DFT results

Task: estimate the DFT (r2SCAN) result for NaCl3 (sodium trichloride) (#166).
Answer: volume 28.9 Å³ per atom